Simulation summary

the reaction CHCHC* → CHC* + CH* on Al/Cu-terminated θ-CuAl2(101) was studied in harmonic transition-state theory on r2SCAN+rVV10//rev-vdW-DF2 (remark: the same calculation in rev-vdW-DF2 missed its lab check on barriers), where its log10 of the forward rate constant in s⁻¹ (200 °C) equals -2.2, its log10 of the forward rate constant in s⁻¹ (300 °C) equals 0.5, its log10 of the forward rate constant in s⁻¹ (400 °C) equals 2.4 and its log10 of the backward rate constant in s⁻¹ (300 °C, per site at unit coverages) equals 7.2. Within r²SCAN, Si on Y's site next to interstitial H in cubic Y2O3 [Ia-3] (charge 0, on the Y site with 6 O at 2.28 Å) (remark: such values missed their lab check) is found to have an initial-state O 1s binding-energy shift from the perfect crystal (mean over 3 atoms 2.0 Å from the defect's centre) of 0.96 eV, an initial-state O 1s binding-energy shift from the perfect crystal (mean over 3 atoms 2.6 Å from the defect's centre) of -0.66 eV and an initial-state O 1s binding-energy shift from the perfect crystal (mean over 3 atoms 4.0 Å from the defect's centre) of -0.08 eV. Within binary-encounter-Bethe (BEB) theory on G0W0 levels//ωB97X-D3(BJ), gaseous BH3(NH3) (name: amminetrihydridoboron) (remark: not checked against measurements) is found to have a total electron-impact ionization cross section at 12 eV of 0.316 Å², a total electron-impact ionization cross section at 15 eV of 1.27 Å², a total electron-impact ionization cross section at 20 eV of 2.74 Å², a total electron-impact ionization cross section at 30 eV of 4.93 Å², a total electron-impact ionization cross section at 50 eV of 6.53 Å² and a total electron-impact ionization cross section at 70 eV of 6.77 Å². Within optB86b-vdW, an antiparallel bilayer of H-WTe2 on HfS2 midway between AbC AcA and AbC BaB stacking (stacking written from the bottom layer up, anion sites capitalized, lattice mismatch fully accommodated by strain) (remark: not checked against measurements; rough, as the gap is nearly or fully closed; sensitive to the choice of valence shells) is found to have an energy relative to AbC AcA stacking of 29.78 meV per unit cell and an interlayer spacing between the facing atomic planes of 3.330 Å.